Na2ZrCl6 (No. 148), nanosheet, 1 ML
functional: HSEsol
theoretical minimum direct band gap: 5.167 eV

SrAsH (No. 11), (110) surface, film 15.8 angstroms in thickness
functional: HSE06
theoretical minimum direct band gap: 1.429 eV

AuAsO4 (I-4), (100) surface, 9.0 Å film
functional: LDA
theoretical minimum direct band gap: 1.609 eV

Y2PtSi (No. 38), (010) surface, film 4.0 angstroms in thickness
functional: HSE12+SOC
theoretical minimum direct band gap: 0.516 eV

ordered HfS1.5Se0.5 (No. 6), nanosheet, 1 ML
functional: GLLB-SC
theoretical minimum direct band gap: 1.944 eV

Hg3ZnS4, (010) film, about 8 Å thick (on the ordered crystal's own axes)
functional: HSE06
theoretical minimum direct band gap: 1.917 eV

Ca2SCl2 (R-3m)
functional: LDA
theoretical minimum direct band gap: 4.093 eV

Hg2ZnSTe2 (No. 156), (11-20) surface, film 8.7 angstroms in thickness
functional: HSEsol
theoretical minimum direct band gap: 1.635 eV